Computed values

r2SCAN predicts that monoclinic Li3Ru2O6 (lithium ruthenium oxide) (C2/m) has a CBM effective mass of 3.60 m_e. r²SCAN+U gives FeAsO2Cl (P21/m) a CBM effective mass of 13.00 m_e.